AlN(0001) with 3 F per 4 outermost Al atoms, top Al atom (originally bonded to 3 N and 3 F) carrying 2 OCH3 (the surface has 2 F fewer), lateral cell area of 1.33 nm² by r2SCAN+rVV10 (remark: a state may be metastable; the polar slab has an unscreened field) => Bader charge of the Al atom 2.52 e, total Bader charge of the ligands -1.72 e, outward displacement of the Al atom -0.15 Å, length of the Al atom's shortest bond to the surface 1.85 Å, number of the Al atom's remaining bonds to the surface 3
rhombohedral Bi2Se3, Al substitutional on Bi by r2SCAN+rVV10 => Bader charge of the Al atom (defect charge 0) 2.19 e